First-principles data

| crystal | symmetry | method | bulk modulus [GPa] | experiment |
|---|---|---|---|---|
| Ge3Pb6C | R3m, no. 160 | PET-OMAD-S (machine-learned potential) | 40 | - |
| MoCu2Al | P2/m, no. 10 | SevenNet-l3i5 (machine-learned potential) | 145 | - |
| Mg2InSc3Cu6 | Immm, no. 71 | PET-OMat-S (machine-learned potential) | 83 | - |
| Sr2ScIn3O8 | Cm | GGA-PBEsol | 143 | - |
| Sc3Co6AlIn2 | C2/m, no. 12 | PET-OMat-S (machine-learned potential) | 132 | - |
| BaTiMnAs2O | Pmmm | GGA-PBEsol | 76 | - |
| Sr3Ga2SnPb | Imm2, no. 44 | HSE | 37 | - |
| TiAlN2 | P4/mmm, no. 123 | LDA | 289 | - |
| CuBiHfS4 | Imma, no. 74 | PET-OMat-S (machine-learned potential) | 63 | - |
| Sc2O2Se | P-3m1, no. 164 | r²SCAN | 137 | - |
| GaN | Cmc21 | GGA-PBEsol | 188 | GaN (P63mc): bulk modulus 200 GPa (recommended rounded value) |
| Mg2GaGe | Amm2, no. 38 | PET-MAD-S 1.6 (machine-learned potential) | 57 | - |
| NaCdP | P63/mmc, no. 194 | GAM | 29 | - |
| Pd4CuGaP | P4/mmm, no. 123 | GGA-PBEsol | 184 | - |
| TaRu5Si4 | P4/mmm, no. 123 | SevenNet-0 (machine-learned potential) | 271 | - |
| Ti4AlO2S | P-6m2, no. 187 | GGA-PBEsol | 175 | - |